Simulation summary

ordered Sn0.625Ge0.375 (space group P-43m), point defect As_Ge, 1-in-12 replacement
functional: PET-OMAD-S (machine-learned potential)
substitution energy: 0.0 eV

(110) BeFeNi2 surface (space group P4/mmm), 3.6 Å thin film
functional: SevenNet-0 (machine-learned potential)
γ_surf: 2.0 J/m^2

Ba3HfNb2O9 (space group P4/mmm), neutral O vacancy (site 4 of 4), 30-atom cell, from the pure elements
functional: DFT (PBEsol)
formation energy E_f: 6.7 eV

Sc4InN5 (space group I4/mmm), (110) surface, 4.5 Å film
functional: DFT (PBEsol)
γ_surf: 1.2 J/m^2